Q: What does r²SCAN give for a Ti-for-Rh substitution (Ti_Rh) in AcH₆Rh in #166 (1-in-4 replacement)?
A: The lattice constant c is 12.94 Å, the mean distance from the doped site to its 6 nearest neighbours is 1.833 Å and the change in volume per atom is 0.141 %.